DFT results

| Crystal | Symmetry | Case | Method | Result |
|---|---|---|---|---|
| Mg2GeTe4 | I-42m | - | rVV10 | calculated band gap 0.66 eV |
| MgHg₂SSe₂ | Cmc2₁, no. 36 | - | PBEsol | calculated band gap 0.33 eV |
| InGaO₃ | Cmc2₁, no. 36 | - | HSE06+BSE | index of refraction at 589 nm (excitons included) 2.015 |
| Pt₇Pd | Fm-3m, no. 225 | +2.25% biaxial strain in the (001) plane, other dimensions held | LDA | electronic DOS in a window of about ±0.2 eV centered on the Fermi energy 2.042 states/eV per atom |